Simulation summary

LiZnPO4 (I-4), P-site Ge (Ge_P), 1 in 5 by LDA (remark: doubtful: it includes the strain energy of another functional's geometry) => ΔE_sub 5.51 eV